[HISS] O-vacancy defect in an a-In-Ga-O film composition of In:Ga = 2:1 (atomic), model 1 (180 atoms/cell), Fermi level at E_C, reservoir ½O₂ (remark: a learned potential made the glass; not checked against measurements): formation plus migration energy for long-range diffusion, from the lowest-energy site, charge state +2 = 3.60 eV
[HISS] vacant O site in amorphous InGaZnO₄, model 2 (168 atoms/cell), Fermi level at E_C, reservoir ½O₂ (remark: a learned potential made the glass; not checked against measurements): formation plus migration energy for long-range diffusion, from the lowest-energy site, charge state +2 = 4.70 eV
[DFT-r2SCAN] interstitial hydrogen in amorphous indium gallium zinc oxide (In:Ga:Zn = 1:3:2), mean over samples, E_F = E_CBM, vs. ½H₂ (remark: a learned potential made the glass; the activation energy is too high, to judge by measurements): formation plus migration energy for long-range diffusion, from the lowest-energy site, charge state +1 = 0.41 eV
[DFT-HSE06] hydrogen interstitial (H_i) in amorphous In-Zn oxide with In:Zn = 2:1, model 2 (168 atoms/cell), Fermi level at E_C, reservoir ½H₂ (remark: a learned potential made the glass; the activation energy is too high, to judge by measurements): formation plus migration energy for long-range diffusion, from the lowest-energy site, charge state +1 = -0.31 eV
[DFT-HSE06] oxygen vacancy in 2:3:1 amorphous In-Ga-Zn oxide (In:Ga:Zn cation ratio), model 1 (174 atoms/cell), Fermi level at E_C, reservoir ½O₂ (remark: a learned potential made the glass; not checked against measurements): formation plus migration energy for long-range diffusion, from the lowest-energy site, charge state +2 = 3.75 eV
[DD-PBE0] oxygen vacancy in 1:1:2 amorphous In-Ga-Zn oxide (In:Ga:Zn cation ratio), model 1 (162 atoms/cell), Fermi level at E_C, reservoir ½O₂ (remark: a learned potential made the glass; not checked against measurements; corrected for the glass's own relaxation): formation plus migration energy for long-range diffusion, from the lowest-energy site, charge state +2 = 4.61 eV
[HISS] oxygen vacancy in 1:2:1 amorphous In-Ga-Zn oxide (In:Ga:Zn cation ratio), model 5 (171 atoms/cell), Fermi level at E_C, reservoir ½O₂ (remark: a learned potential made the glass; not checked against measurements; corrected for the glass's own relaxation): formation plus migration energy for long-range diffusion, from the lowest-energy site, charge state +2 = 5.56 eV
[DD-PBE0] interstitial hydrogen in amorphous indium gallium zinc oxide (In:Ga:Zn = 2:1:2), model 4 (161 atoms/cell), Fermi level at E_C, reservoir ½H₂ (remark: a learned potential made the glass; the activation energy is too high, to judge by measurements; corrected for the glass's own relaxation): formation plus migration energy for long-range diffusion, from the lowest-energy site, charge state +1 = 0.17 eV
[DD-PBE0] oxygen vacancy in 1:4:1 amorphous In-Ga-Zn oxide (In:Ga:Zn cation ratio), model 7 (174 atoms/cell), Fermi level at E_C, reservoir ½O₂ (remark: a learned potential made the glass; not checked against measurements): formation plus migration energy for long-range diffusion, from the lowest-energy site, charge state +2 = 5.64 eV
[DFT-HSE06] oxygen vacancy in 3:2:1 amorphous In-Ga-Zn oxide (In:Ga:Zn cation ratio), model 5 (174 atoms/cell), Fermi level at E_C, reservoir ½O₂ (remark: a learned potential made the glass; not checked against measurements): formation plus migration energy for long-range diffusion, from the lowest-energy site, charge state +2 = 3.49 eV